Pd6SnPb (R-3m, rhombohedral), 2 + 2 superlattice by PBEsol -> volume 16 Å³/atom